Simulation summary

AsS5Cl in P1, no. 1 | r²SCAN+rVV10 shifted to the HSE06 gap | direct absorption edge (α = 1 μm⁻¹): 3.20 eV | computed absorption onset relative to the band gap: 0.25 eV | direct absorption edge (α = 10 μm⁻¹): 3.62 eV | direct absorption coefficient at 589 nm: 0.00 per μm | theoretical maximum power conversion efficiency of a 0.5 μm thick solar cell from direct absorption: 2.5 %
MoRuP2 in P63/mmc, no. 194 | r2SCAN | L* value: 76 | CIELAB a*: -1 | CIE b*: 2 | CIELAB chroma C*: 2
RuAu3Zn6 in P21/m, no. 11 | r2SCAN | Vzz(Ru): -1.76 ×10²¹ V/m² | EFG asymmetry parameter η at the Ru site: 0.37 | magnitude of CQ(Ru): 19.6 MHz | frequency of the uppermost Ru NQR line: 5.73 MHz
Sr5PbTe6 in C2/m, no. 12 | r²SCAN+rVV10 | band center ε_5p − E_VBM of occupied Te states: -1.20 eV